| Crystal | Symmetry | System | Method | Remark | Isotropic hyperfine constant a(²⁵Mg) [MHz] | Anisotropic ²⁵Mg hyperfine coupling constant b (A∥ = a + 2b) [MHz] |
|---|---|---|---|---|---|---|
| MgO | - | Al–N complex (Al(Mg)–N(O)), charge +1, spin 1/2, about C2v symmetry, nucleus: Mg with 5 O at 2.05 to 2.13 Å and 1 N at 2.16 Å, 2.16 Å from the atom with the most spin, mean of 4 alike | HSE06 | the isotropic part lacks core polarization | -0.78 | -1.07 |
| cubic BN | F-43m, #216 | Mg–Mg complex (Mg(B)–Mg(B)), charge -1, spin 1/2, about C2v symmetry, nucleus: Mg with 4 N at 1.82 to 1.86 Å, part of the defect, 1.86 Å from the atom with the most spin, mean of 2 alike | r2SCAN on HSE06 geometries | the isotropic part lacks core polarization | 4.93 | -1.84 |